Simulation summary

Calculations on the gas-phase ion-pair formation e⁻ + CuCl(SMe2) → CuCl⁻ + Me2S⁺ + e⁻ with r2SCAN-D4//ωB97X-D3(BJ) (remark: not checked against measurements) yield a thermodynamic threshold (T = 0 K) of 8.88 eV.

With PBE0-D3(BJ)//ωB97X-D3(BJ), we obtain for the fragmentation of an isolated RhCl(CO) molecule into RhCl⁻ and CO upon electron attachment (remark: not checked against measurements; a ground state's spin is unsure) a thermodynamic threshold (T = 0 K) of 0.58 eV.

Calculations on the gas-phase dissociative ionization e⁻ + Ta(NEtMe)3 → Ta(NEtMe)2⁺ (rearranged) + NEtMe + 2 e⁻ with B2GP-PLYP-D3(BJ)//ωB97X-D3(BJ) (remark: not checked against measurements; a ground state's spin is unsure) yield a thermodynamic threshold (T = 0 K) of 9.25 eV.

Calculations on the gas-phase dissociative ionization e⁻ + SnH2Et2 → SnH2Et + C2H5⁺ + 2 e⁻ with B2GP-PLYP-D3(BJ)//ωB97X-D3(BJ) (remark: not checked against measurements) yield a thermodynamic threshold (T = 0 K) of 10.79 eV.

Calculations on the gas-phase dissociative electron attachment e⁻ + InHEt → InH⁻ + C2H5 with r2SCAN-D4//ωB97X-D3(BJ) (remark: not checked against measurements) yield a thermodynamic threshold (T = 0 K) of 0.43 eV.

Calculations on the electron-induced cleavage of a free MoCl2(CO) molecule into neutral MoCl2, the CO⁺ fragment ion and 2 outgoing electrons with CCSD(T)//ωB97X-D3(BJ) (remark: not checked against measurements; a ground state's spin is unsure) yield a thermodynamic threshold (T = 0 K) of 14.97 eV.

Calculations on the MoF3⁺ + NH2 + 2e⁻ channel in electron ionization of gas-phase MoF3(NH2) with PBE0-D3(BJ)//ωB97X-D3(BJ) (remark: not checked against measurements) yield a thermodynamic threshold (T = 0 K) of 12.39 eV.

With B2GP-PLYP-D3(BJ)//ωB97X-D3(BJ), we obtain for the gas-phase ion-pair formation e⁻ + CH3CHF2 → CHF2CH2⁺ (rearranged) + H⁻ + e⁻ (parent molecule: 1,1-difluoroethane) (remark: not checked against measurements) a thermodynamic threshold (T = 0 K) of 11.43 eV.

With PBE0-D3(BJ)//ωB97X-D3(BJ), we obtain for the gas-phase dissociative ionization e⁻ + RuCp(allyl) → RuCp + allyl⁺ + 2 e⁻ (remark: not checked against measurements) a thermodynamic threshold (T = 0 K) of 11.99 eV.

With CCSD(T)//ωB97X-D3(BJ), we obtain for the electron-induced cleavage of a free CH3CF2CH3 molecule into neutral CH3CF2, the CH3⁺ fragment ion and 2 outgoing electrons (parent molecule: 2,2-difluoropropane) a thermodynamic threshold (T = 0 K) of 13.89 eV.

With ωB97M-V//ωB97X-D3(BJ), we obtain for the gas-phase ion-pair formation e⁻ + TiF(NH3) → TiF⁻ + NH3⁺ + e⁻ (remark: not checked against measurements; a ground state's spin is unsure) a thermodynamic threshold (T = 0 K) of 10.02 eV.

Calculations on H⁻ production by DEA to gas-phase SbHCl2 with SbCl2 as the neutral fragment with CCSD(T)//ωB97X-D3(BJ) (remark: not checked against measurements) yield a thermodynamic threshold (T = 0 K) of 1.89 eV.

Calculations on the gas-phase dissociative electron attachment e⁻ + FeCpCl → FeCl⁻ + Cp with ωB97M-V//ωB97X-D3(BJ) (remark: not checked against measurements) yield a thermodynamic threshold (T = 0 K) of 2.16 eV.

With CCSD(T)//ωB97X-D3(BJ), we obtain for the fragmentation of gaseous AlCl2(NC4H8) into AlCl2 and NC4H8⁻ upon electron capture (ligand: pyrrolidino) (remark: not checked against measurements) a thermodynamic threshold (T = 0 K) of 3.43 eV.

Calculations on the gas-phase dissociative electron attachment e⁻ + AlHEt2 → AlHEt + C2H5⁻ with B2GP-PLYP-D3(BJ)//ωB97X-D3(BJ) (remark: not checked against measurements) yield a thermodynamic threshold (T = 0 K) of 3.51 eV.

Calculations on the gas-phase dissociative electron attachment e⁻ + InCl2(NMe2) → InCl(NMe2)⁻ + Cl with r2SCAN-D4//ωB97X-D3(BJ) (remark: not checked against measurements) yield a thermodynamic threshold (T = 0 K) of 1.18 eV.